Computed values

formula	system	method	remark	equilibrium charge state for E_F = E_VBM of 4H-SiC [e]	q at E_F = E_CBM (4H-SiC) [e]
Ti on Si's site near the interface of SiO2 on the polar faces of 4H-SiC	1.3 Å into the 4H-SiC from interface 2, the C face, (000-1), of 4H-SiC against SiO2, at a site bonded to 4 C	r²SCAN	one site in one model; shallow levels aren't counted; includes a wider rearrangement of the stack; its depth differs with its charge	0.00	-2